compound & space group & theory & strongest infrared line [cm-1] & strongest infrared line's intensity [km/mol] & total infrared intensity [km/mol] & highest polar longitudinal frequency [cm-1] \\
\hline
tetragonal lithium metaborate & - & DFT (r2SCAN) & 855 & 993 & 3403 & 1211 \\
monoclinic ScLiSi$_2$O$_6$ & C2/c & DFT (r2SCAN) & 870 & 1476 & 8648 & 1166 \\